trigonal TiMo₂C₂ (No. 164) | DFT (r2SCAN) | net magnetic moment μ 0.00 Bohr magnetons per atom
tetragonal Sr₆PbFe₄O₁₀Cl₆ (No. 115) | r²SCAN+U | net magnetic moment μ 0.00 Bohr magnetons per atom
orthorhombic Cs₂Te₂S (No. 62) | r²SCAN+rVV10 | net magnetic moment μ 0.00 Bohr magnetons per atom
rhombohedral CaSi₄C₄ (No. 166) | DFT (r2SCAN) | net magnetic moment μ 0.00 Bohr magnetons per atom
monoclinic Mn₂Al₁₅C₈ (No. 13) | DFT (r2SCAN) | net magnetic moment μ 0.00 Bohr magnetons per atom
monoclinic SrSnO₂ (No. 7) | DFT (r2SCAN) | net magnetic moment μ 0.00 Bohr magnetons per atom
orthorhombic Sc₆OsCu₅ (No. 71) | DFT (r2SCAN) | net magnetic moment μ 0.00 Bohr magnetons per atom
K3OsN3 (P63/m) | DFT (r2SCAN) | net magnetic moment μ 0.00 Bohr magnetons per atom
cubic Pd₃S₄ (No. 223) | DFT (r2SCAN) (remark: the magnetic order is undecided) | net magnetic moment μ 0.28 Bohr magnetons per atom
orthorhombic scandium aluminate (No. 61) | DFT (r2SCAN) | net magnetic moment μ 0.00 Bohr magnetons per atom
tetragonal titanium(II) sulfide (No. 109) | DFT (r2SCAN) | net magnetic moment μ 0.00 Bohr magnetons per atom
orthorhombic Sb₂Se₂S (No. 62) | HSE06+D3 | net magnetic moment μ 0.00 Bohr magnetons per atom